Computed values

Formula, Space group, Case, Method, Remark, Theoretical E_g [eV]
TiZrWN3, P-6, -, HSE06, -, 0.00
K2LiTlCl6, "Fm-3m, no. 225", -, HSEsol+SOC, -, 2.82
LaFAt2, "R3m, no. 160", -, HISS, -, 3.36
HfTiBS, "R3m, no. 160", -, HISS, -, 0.00
GaAlAsSb, "Pmm2, no. 25", -1% biaxial strain in the (001) plane, HSE06, -, 0.82
CaAgCuSi2, "I-4m2, no. 119", at 3 GPa, HSE06, -, 0.00
SrNa6F8, "R-3, no. 148", -, B3LYP, -, 7.92
LaPt3, Pm-3m, on the lattice of LaSn3, WC, -, 0.00
Zr2Si2TeSe, "P4mm, no. 99", -2% biaxial strain in the (110) plane, LDA, -, 0.00
K2Li2PtO4, "C2/m, no. 12", "+1% uniaxial strain along [001], other dimensions held", HSE06, -, 3.14
Cs2TlVSe4, "I-42m, no. 121", at 0.5 GPa, DD-r²SCANH, -, 2.96
AlGa5N6, "R3, no. 146", -, r²SCAN, -, 2.71
GaCl2I, "C2/m, no. 12", at 6 GPa, DD-RSH-CAM, -, 5.12
Hg4S3Te, "P-4m2, no. 115", -, vdW-DF2, -, 0.00
InGa2AlP4, "P-42m, no. 111", -, LDA, -, 1.26
VW3CN3, "Pmm2, no. 25", -, r²SCAN-L, -, 0.00
NiTeSe, "Pmn21, no. 31", on the lattice of PdTeSe, LDA, -, 0.00
Cs3KAu2AsP, "Pm, no. 6", -, PBEsol0, -, 2.04
BaLuO6Br, P312, on the lattice of BaLuO6I, B3LYP, -, 2.95
HfZrGe2, "R-3m, no. 166", on the lattice of HfTiGe2, PBEsol, -, 0.00
CdSb2PbO6, "R3, no. 146", -, DSH, -, 3.20
CdZnGe, "Cmcm, no. 63", -, HSE06, doubtful: it relaxed to a cell whose proportions differ from the given one's by over 8%, 0.00
PbZn3Se4, "R3m, no. 160", -, HISS+SOC, -, 1.30
Tl4Au4Se2TeS, "Imm2, no. 44", -, HISS, -, 1.04